Computed values

| crystal | space group | case | method | remark | result |
|---|---|---|---|---|---|
| AlInP2 | #119 | Fe(Al), 1 of 8 replaced | LDA | doubtful: the moment doesn't fit the electron count, so bands are partly filled on this k-mesh | net spin moment of the cell 4.134 μB; largest spin moment on one atom 3.133 μB |
| Al5As3Sb2 | #160 | - | MACE-MPA-0 (machine-learned potential) | - | bulk modulus 64 GPa |
| Al5GaN6 | - | film with its surfaces parallel to the (10-10) planes, t_film ≈ 9 Å, surface ∥ parent {11-20}_hex, In replacing the outermost Al | HSE06@PBE | - | electron affinity 3.8 eV |
| Li2MnCoP2 | P-4m2 | - | optB88-vdW | - | density of states within about 0.4 eV of the Fermi level 0.543 states/eV per atom |
| O2Sn | - | film with its surfaces parallel to the (001) planes, t ≈ 8 Å, outermost O atoms replaced with Se | PBEsol | - | electron affinity 5.3 eV |
| ReS2TaTe2 | #44 | - | MACE-MPA-0 (machine-learned potential) | without LO-TO splitting | top optical phonon 369 cm-1 |
| (10-10)-oriented AuGaZn surface | #189 | t_film = 12.5 Å | r2SCAN | - | work function 4.7 eV |
| (110)-oriented CoFePd surface | #107 | t_film = 9.7 Å | PBEsol | - | calculated band gap 0.0 eV |
| (100)-oriented Al3Sn surface | #139 | t_film = 8.5 Å | PBEsol | - | calculated band gap 0.0 eV |
| (11-20)-oriented CHfNNb surface | #160 | t_film = 6.4 Å | PBEsol | doubtful | density of states within about 0.2 eV of the Fermi level 0.453 states/eV per atom |
| N5Sb3 | #63 | - | rSCAN | doubtful: it includes the strain energy of another functional's geometry | energy of formation 0.5 eV/atom |
| lacunar spinel GaMo4S8 | #216 | - | SevenNet-0 (machine-learned potential) | - | energy of formation -0.8 eV/atom |